Calculated properties

amorphous indium-gallium oxide (1:1 In:Ga), O atom (bonded to 1 In and 2 Ga at 1.86 to 2.17 Å), no defects, quench #5 by r2SCAN with semicore states (remark: such values missed their lab check; a learned potential made the glass) => ¹⁷O C_Q 4.54 MHz
intermediate 2 of the aqueous MoO2(OH)-OMoO2OH + HF reaction (Mo-O bond breaking, cluster model of MoO3), 6 further explicit waters, etchant at 1 mol/L, a path on which the metal first binds the new group; at this point: with the bond whole and a new group other than water on the metal by ωB97M-V/SMD//B3LYP-D4 => Mo-O WBO (bond to leaving group) 0.64, IAO partial charge of the central Mo 1.94 e, IAO charge on the leaving O -0.81 e, Mo-F Wiberg bond order (new bond) 0.58